With DD-PBE0 on HSE06 geometries, we obtain for Au on Si's site next to interstitial Li in diamond cubic Si (Fd-3m) (charge 0, spin 1, about C3v symmetry, nucleus: Si with 3 Si at 2.35 to 2.36 Å, 1 Au at 2.45 Å and 1 Li at 2.70 Å, 2.45 Å from the atom with the most spin, mean of 3 alike) (remark: the ground state is unsure; the isotropic part lacks core polarization) an isotropic ²⁹Si hyperfine coupling a of -46.3 MHz and an axial ²⁹Si hyperfine coupling b (A∥ = a + 2b) of -13.1 MHz.